{"formula": "ZrPbCl₂", "sg": "P3̄m1, #164", "xc": "r2SCAN+rVV10", "width of the hyperbolic range of photon energy [eV]": 0.68, "chroma C*": 7, "lightness L*": 74, "redness a*": -4, "yellowness b*": -5, "least plasma energy over polarisations [eV]": 0.01}
{"formula": "HgMg₄Ca", "sg": "Cmcm, #63", "xc": "DFT (r2SCAN)", "width of the hyperbolic range of photon energy [eV]": 0.00, "chroma C*": 2, "lightness L*": 89, "redness a*": 1, "yellowness b*": -2, "least plasma energy over polarisations [eV]": 4.31}
{"formula": "BaAl2Si2", "sg": "Cmcm", "xc": "DFT (r2SCAN)", "width of the hyperbolic range of photon energy [eV]": 0.02, "chroma C*": 4, "lightness L*": 77, "redness a*": 2, "yellowness b*": -4, "least plasma energy over polarisations [eV]": 1.77}
{"formula": "Pd₄Lu₃Ca", "sg": "Im3̄m, #229", "xc": "DFT (r2SCAN)", "width of the hyperbolic range of photon energy [eV]": 0.00, "chroma C*": 23, "lightness L*": 81, "redness a*": 6, "yellowness b*": 22, "least plasma energy over polarisations [eV]": 6.28}